Calculated properties

One impact of a neutral 25 eV He atom on adsorbate-free W(100) (incidence: normal, impact parameters: 1.41 Å and 1.74 Å (two first-layer W atoms), slab temperature: 0 K, depth origin: topmost host atom, positive downward) was studied in r2SCAN molecular dynamics (remark: one trajectory, not a mean), where its projectile depth at 0.4 fs equals -3.22 Å, its projectile depth at 2.3 fs equals -2.57 Å, its projectile depth at 4.1 fs equals -1.92 Å, its projectile depth at 6 fs equals -1.27 Å, its projectile depth at 8 fs equals -0.63 Å and its projectile depth at 10.1 fs equals 0.02 Å.